DFT results

| compound | space group | case | theory | remark | E_bind for the most energetically favourable geometry found (positive if bound) [eV] |
|---|---|---|---|---|---|
| aluminum | Fm3̄m, No. 225 | substitutional-interstitial Ru-N pair (Ru on the Al site), 108-atom host supercell | RPBE on rescaled r2SCAN geometries | not checked against measurements; takes r2SCAN's k-mesh correction, which is too large for this functional; may not be converged with the k-mesh | 0.086 |